Formula  Case  Method  Remark  Result
amorphous indium gallium zinc oxide with an atomic ratio of In:Ga:Zn = 5:1:3  In atom (bonded to 6 O; to 5 O without the defect; 2.47 Å from the defect) at an O vacancy (charge +2; the missing O was bonded to 2 In and 1 Ga; nearest metals In at 1.4 Å, In at 2.5 Å, Zn at 2.9 Å, Ga at 3.0 Å and Zn at 3.3 Å)  r2SCAN  such values missed their lab check, which had only other elements; a learned potential made the glass; includes a lasting rearrangement of the glass  C_Q(¹¹⁵In) 163 MHz; electric field gradient asymmetry parameter 0.84
short-circuited TiN(111)/wz-Al₀.₆₇Sc₀.₃₃N(0001)/TiN(111) heterostructure with each electrode terminated by its Ti plane  8 cation planes thick, ordered alloy with zigzag chains of the rarer cation, rock-salt TiN strained to fit the film, abrupt single-domain model, with Sc in place of all the outermost cations at its top interface, polarized toward the top interface, planes counted from the interface that the polarization points away from  r2SCAN+rVV10  not checked against measurements; the electrode is strained by up to 5.6%  Bader charge averaged over the cations in cation plane 7 1.90 e; Bader charge averaged over the cations in cation plane 8 1.63 e
P21/c monoclinic phase of Hf₀.₅Zr₀.₅O₂ with Ba dopants on 3.12% of cation sites and W co-dopants on 3.12%  stress-free, Hf₁₅Zr₁₅BaWO₆₄ SQS supercell, one configuration  r2SCAN+rVV10  not checked against measurements  ΔE relative to the polar Pca2_1 phase -26.9 meV per formula unit
ZB gallium arsenide  gallium on the arsenic site next to gallium on the arsenic site (GaAs–GaAs), charge -1, spin 1/2, about C1 symmetry, nucleus: As with 4 Ga at 2.45 to 2.49 Å, 4.14 Å from the atom with the most spin  DD-PBE0 on HSE06 geometries  sensitive to the k-mesh; the isotropic part lacks core polarization  ⁷⁵As isotropic hyperfine coupling constant a_iso 23.4 MHz; ⁷⁵As anisotropic HFCC (A∥ − A_iso)/2 15.5 MHz
amorphous indium-gallium oxide (1:1 In:Ga)  In atom (bonded to 5 O and 1 H; to 6 O without the defect; 2.14 Å from the defect) at an O vacancy holding one H (charge -1; as H on metal; the missing O was bonded to 3 In and 1 Ga; nearest metals Ga at 1.5 Å, In at 2.4 Å, In at 2.4 Å, In at 2.5 Å and Ga at 3.6 Å)  HSE06 on r2SCAN geometries  such values missed their lab check, which had only other elements; a learned potential made the glass; it may ionize in a larger cell; metals trap two of the electrons, and in HSE06 such forms are almost never as stable as charge +1  C_Q(¹¹⁵In) -489 MHz
vacuum-separated ZrO₂ (101) slab containing 6 cation planes and constructed from the tetragonal structure (space group P42/nmc)  Miller indices referred to the 3.6 × 3.6 × 5.2 Å cell, unpassivated, 1 Sn_Zr per 45 Å² surface cell, dopants in the second cation layer  PBEsol on r2SCAN+rVV10 geometries  not checked against measurements  solution energy (taking up rutile SnO2 and giving off monoclinic ZrO2) 0.315 eV per Sn; doping-induced change in the vacuum level difference (dopant-side surface minus opposite surface) 0.01 eV
low quartz (silica)  zirconium-on-silicon substitution next to a hafnium-on-silicon substitution (ZrSi–HfSi), charge -1, spin 1/2, about C1 symmetry, nucleus: Si with 4 O at 1.58 to 1.63 Å, 5.16 Å from the atom with the most spin  DD-PBE0 on HSE06 geometries  a lower, rearranged state exists  spin density integrated over the atom's Voronoi cell 0.004 electrons
reaction Ti(N(CH3)2)2Cl2(g) + 3 SiH2I2(g) → TiSi2(s) + 2 CH3NCH2(g) + SiCl2(g) + H2(g) + 6 HI(g)  -  optB88-vdW//rev-vdW-DF2  this method missed its lab check, putting depositions too far uphill  ZPE-uncorrected reaction energy (electronic energies only) 8.51 eV; reaction free energy ΔG(T = 200 °C, p_i = 1 bar for each gas) 4.18 eV; reaction free energy ΔG(T = 300 °C, p_i = 1 bar for each gas) 3.41 eV; reaction free energy ΔG(T = 400 °C, p_i = 1 bar for each gas) 2.65 eV